native molybdenum oxide, modeled as amorphous MoO3 with 4.1 OH groups per nm², compared with amorphous HfO2 with 6.7 OH groups per nm², initial uptake of MoO2Cl2 after the inhibitor butanethiol (100 Pa; a full layer wherever it stays), precursor gas at 10 Pa by transition-state theory on rev-vdW-DF2//r²SCAN+rVV10 (no better than guessing on published processes) (remark: this method missed its lab check on sticking probabilities; first steps on ideal surfaces, not a film's selectivity; one patch of a glass that a learned potential made; the limits are for a further step that takes 1 s or no time; this approach missed its lab check on selectivity) → lower bound of log10 of the oxidized-Mo-to-HfO2 uptake-rate ratio at 250 °C -6.0, upper limit of log10 of the uptake rate on oxidized Mo over that on HfO2 at 250 °C 2.7